{"formula": "Zn2BaP2", "sg": "No. 164", "xc": "PBEsol", "formation energy per atom [eV/atom]": -0.7}
{"formula": "Al2Se3", "sg": "Imm2", "xc": "GLLB-SC", "hole effective mass (harmonic mean over directions) [m₀]": 0.972}
{"formula": "CoIr3Ru2", "sg": "No. 38", "xc": "rSCAN", "remark": "doubtful: it includes the strain energy of another functional's geometry", "formation energy per atom [eV/atom]": 0.0}
{"formula": "ZnKRbS", "sg": "No. 216", "xc": "PBEsol", "atomic volume [Å³ per atom]": 29}
{"formula": "Pb3GeSe4", "sg": "No. 12", "xc": "LDA", "remark": "doubtful: it includes the strain energy of another functional's geometry", "ΔE vs. Pm order [meV/atom]": -2.292}
{"formula": "AlCdZnRh4Ti", "sg": "No. 99", "xc": "PBEsol", "atomic volume [Å³ per atom]": 14}
{"formula": "C18H12N2S2", "sg": "No. 2", "case": "at 2 GPa", "xc": "BEEF-vdW", "computed lowest direct bandgap [eV]": 0.761}
{"formula": "Ag3Co4Ru", "sg": "No. 47", "xc": "PBEsol+DMFT", "maximum dynamically screened moment of a d shell in the paramagnetic state [μ_B]": 1.676, "maximum equal-time d-shell moment [μ_B]": 1.873, "quasiparticle mass enhancement factor m*/m_b": 5.022}
{"formula": "InAg4", "sg": "No. 166", "xc": "PBEsol", "bulk modulus [GPa]": 98}
{"formula": "Pd8W", "sg": "No. 139", "xc": "PBEsol", "remark": "without LO-TO splitting", "highest optical phonon frequency at Γ [cm-1]": 225}
{"formula": "AlIn2Mn5", "sg": "No. 139", "xc": "PBEsol", "ρ [g/cm3]": 7.978, "average distance from each atom to its closest neighbor [Å]": 2.578, "lattice parameter a [Å]": 3.956, "c-axis length [Å]": 14.13, "average distance from the In site to its 12 nearest neighbors [Å]": 2.806}
{"formula": "Pt3Ti2ZrSi3", "sg": "No. 156", "xc": "HLE16", "computed bandgap energy [eV]": 0.8}
{"formula": "Fe2NiSn", "sg": "P4/mmm", "xc": "HISS", "remark": "without LO-TO splitting", "highest optical phonon frequency at Γ [cm-1]": 248}
{"formula": "Pd3Pt3Sc2", "sg": "No. 47", "xc": "r2SCAN", "atomic volume [Å³ per atom]": 16}
{"formula": "Gd2OS2", "sg": "No. 14", "xc": "PBE+U", "formation energy per atom [eV/atom]": -2.9}
{"formula": "AlCo7", "sg": "No. 225", "case": "+2.25% biaxial strain in the (001) plane", "xc": "r2SCAN", "magnetic moment [μB per atom]": 1.4}